{"formula": "a-SiO2 (4.1 F/nm²)", "case": "etch step (*O)2SiF2 + ClF3(g) → (*O)SiF3 + *OClF2 (ClF3 breaking the Si-O back bond), fourfold-coordinated Si, initially 1.56/1.58 Å from its F neighbors and 1.60/1.61 Å from its O neighbors, 1.61 Å bond dissociates, 1.45 nm² simulation cell", "xc": "transition-state theory on rev-vdW-DF2//r²SCAN+rVV10", "remark": "r2SCAN+rVV10 missed its lab check on barriers; a lower path may exist; one patch of a glass that a learned potential made; one site of one small amorphous model; the surface is metastable, as it has a lower form", "log10 of the elementary-step rate per free surface site in s⁻¹ from the gas at p = 1 Torr and T = 25 °C": -6.5, "log10 of the elementary-step rate per free surface site in s⁻¹ from the gas at p = 1 Torr and T = 250 °C": -3.5, "log10 of the elementary-step rate per free surface site in s⁻¹ from the gas at p = 1 Torr and T = 600 °C": -1.7, "log10 of the rate constant in s⁻¹ for passage from the adsorbed state through the TS at 25 °C": -1.5, "log10 of the rate constant in s⁻¹ for passage from the adsorbed state through the TS at 250 °C": 4.2, "log10 of the rate constant in s⁻¹ for passage from the adsorbed state through the TS at 600 °C": 7.2}